First-principles data

Formula, Case, Method, Remark, Result
uncoated TiN(100) substrate, "ordered monolayer of the phosphonic acid C6H7O3P (R-PO(OH)2 → RPO3* + H2, R = phenyl), coverage 4.48 molecules nm⁻², 2 per surface cell", optB88-vdW on rev-vdW-DF2 geometries, not checked against measurements, "reaction energy per molecule (from the uncoated surface and the gas, negative if favourable) -3.37 eV"
Cu(100) (clean surface), "ordered monolayer of the phosphonic acid C10H6F17O3P (R-PO(OH)2 → RPO3* + H2, R = 1H,1H,2H,2H-perfluorodecyl), coverage 2.25 molecules nm⁻², 1 per surface cell", rev-vdW-DF2, not checked against measurements, "reaction energy per molecule (from the uncoated surface and the gas, negative if favourable) -1.85 eV; reaction energy per area (from the uncoated surface and the gas, negative if favourable) -4.2 eV/nm²; work function of the uncoated surface 4.81 eV"
adsorbate-free α-Al₂O₃(0001), "ordered monolayer of the thiol C10H5F17S (R-SH → RS* + H*, R = 1H,1H,2H,2H-perfluorodecyl, H* on a surface anion), coverage 2.04 molecules nm⁻², 2 per surface cell", r²SCAN+rVV10 on rev-vdW-DF2 geometries, "not checked against measurements; a surface atom has sunk, which raises the work function, and another form may be as low", "reaction energy per molecule (from the uncoated surface and the gas, negative if favourable) -2.88 eV"
H-capped Si(111) (every first-layer Si bearing a single H), "ordered monolayer of the alkyne C14H26 (Si-H* + R-C≡CH → Si-CH=CHR*, R = dodecyl), coverage 3.91 molecules nm⁻², 2 per surface cell", optB88-vdW on rev-vdW-DF2 geometries, not checked against measurements, "reaction energy per molecule (from the uncoated surface and the gas, negative if favourable) -3.39 eV"
uncoated Cu₂O(111) substrate, "ordered monolayer of the amine C10H6F17N (R-NH2 → RNH2*, R = 1H,1H,2H,2H-perfluorodecyl), coverage 2.15 molecules nm⁻², 2 per surface cell", BEEF-vdW on rev-vdW-DF2 geometries, not checked against measurements; a non-stoichiometric surface may be more stable; includes a rearrangement of the surface, "reaction energy per molecule (from the uncoated surface and the gas, negative if favourable) -2.13 eV"
Ru(0001) (clean surface), "ordered monolayer of the thiol C11H24S (R-SH → RS* + ½ H2, R = undecyl), coverage 5.29 molecules nm⁻², 1 per surface cell", rev-vdW-DF2, not checked against measurements, "reaction energy per molecule (from the uncoated surface and the gas, negative if favourable) -2.98 eV; reaction energy per area (from the uncoated surface and the gas, negative if favourable) -15.7 eV/nm²; work function of the uncoated surface 5.35 eV"
Mo(110) (clean surface), "ordered monolayer of the carboxylic acid C9H18O2 (R-COOH → RCOO* + ½ H2, R = octyl), coverage 4.77 molecules nm⁻², 1 per surface cell", rev-vdW-DF2, "not checked against measurements; a carboxylate has bent over, and binds through its carbon too", "reaction energy per molecule (from the uncoated surface and the gas, negative if favourable) -2.90 eV; reaction energy per area (from the uncoated surface and the gas, negative if favourable) -13.8 eV/nm²"
Co(0001) (clean surface), "ordered monolayer of the amine C18H39N (R-NH2 → RNH2*, R = octadecyl), coverage 4.76 molecules nm⁻², 1 per surface cell", rev-vdW-DF2, not checked against measurements, "reaction energy per molecule (from the uncoated surface and the gas, negative if favourable) -2.21 eV; reaction energy per area (from the uncoated surface and the gas, negative if favourable) -10.5 eV/nm²; work function of the uncoated surface 5.23 eV"
bare W(110), "ordered monolayer of the carboxylic acid C12H24O3 (R-COOH → RCOO* + ½ H2, R = 11-hydroxyundecyl), 3.54 molecules per nm², 1 per cell", r²SCAN+rVV10 on rev-vdW-DF2 geometries, "not checked against measurements; a carboxylate has bent over, and binds through its carbon too", "reaction energy per molecule (from the uncoated surface and the gas, negative if favourable) -3.36 eV"
"TiO₂ (anatase, (101) surface, no adsorbates)", "ordered monolayer of the sulfonic acid C4H10O3S (R-SO3H → RSO3* + H*, R = butyl, H* on a surface anion), coverage 5.17 molecules nm⁻², 2 per surface cell", rev-vdW-DF2, not checked against measurements, "reaction energy per molecule (from the uncoated surface and the gas, negative if favourable) -1.68 eV; reaction energy per area (from the uncoated surface and the gas, negative if favourable) -8.7 eV/nm²"
Ta(110) (clean surface), "ordered monolayer of the thiol C4H10S (R-SH → RS* + ½ H2, R = butyl), coverage 4.35 molecules nm⁻², 1 per surface cell", optB88-vdW on rev-vdW-DF2 geometries, not checked against measurements, "reaction energy per molecule (from the uncoated surface and the gas, negative if favourable) -3.06 eV"
bare monoclinic HfO2(-111), "ordered monolayer of the thiol C11H24OS (R-SH → RS* + H*, R = 11-hydroxyundecyl, H* on a surface anion), 2.29 molecules per nm², 1 per cell", r²SCAN+rVV10 on rev-vdW-DF2 geometries, not checked against measurements, "reaction energy per molecule (from the uncoated surface and the gas, negative if favourable) -2.73 eV"